Compound; System; Method; Remark; Result
amorphous Si3N4 with 4.3 NH2 and 4.3 NH per nm²; "O atom (in C9H10O2Ru; bonded to C) of reacted RuCpEt(CO)2 (inserted into a surface Si-N bond), coverage 0.86 per nm²"; HSE06 ΔSCF on r2SCAN+rVV10 geometries; "not checked against measurements; one small patch, and a learned potential made the glass; the surface is metastable, as it has a lower form; other products may be lower"; core-level O 1s binding-energy shift (relative to O bonded to C in gaseous RuCpEt(CO)2) -2.56 eV
gas-phase reaction HfCl2 → HfCl + Cl; -; a collision-limit estimate on r2SCAN-D4//PBE0-D3(BJ); "not checked against measurements; spin-orbit coupling is treated only roughly; the program warned about an electronic state"; "upper bound on log10(k∞/s⁻¹) at 200 °C -42.7; upper bound on log10(k∞/s⁻¹) at 300 °C -32.4; upper bound on log10(k∞/s⁻¹) at 400 °C -25.2"
hydrogen interstitial close to the amorphous HfO₂/amorphous In₃GaZn₂O₈ interface; 5.6 Å from interface 2 in a-HfO₂, coordinated by 1 Hf and 1 O in the +1 charge state and by 2 Hf in the -1 charge state; HISS; "one site in one model; one charge is only metastable; the same calculation in HSE06 missed its lab check"; ε(+1/-1) − E_VBM, a-In₃GaZn₂O₈ 3.95 eV
the aqueous cleavage of the Si-H bond of Si(OSiH3)3-H (a cluster model of silicon's native oxide) by two HF; 3 further explicit waters, etchant at 1 mol/L, its parts already together, associative path; r2SCAN-D4/SMD//B3LYP-D4; "this method missed its lab check; the change with temperature is unreliable"; common logarithm of the transition-state theory (TST) rate per bond per second with 1 molar pre-associated etchant at 80 °C 0.1